Computed values

HSE06 on r2SCAN geometries run on amorphous InGaZnO4 cooled from the melt at 270 K/ps, In atom (neighbours O at 2.05, 2.06, 2.12, 2.27 and 2.33 Å; nearest metal In at 3.28 Å; 6.58 Å from the defect) at an O vacancy holding one H (charge 0; as H on metal; the missing O was bonded to 2 In and 1 Zn; nearest metals In at 2.0 Å, Zn at 2.1 Å, In at 2.6 Å, Ga at 3.2 Å and Ga at 3.3 Å) (remark: a learned potential made the glass; it may ionize in a larger cell; this form is never the stable one in HSE06) finished: net s spin on the atom (in its PAW sphere) = 0.011 electrons, net p spin on the atom (in its PAW sphere) = 0.004 electrons, net d spin on the atom (in its PAW sphere) = 0.000 electrons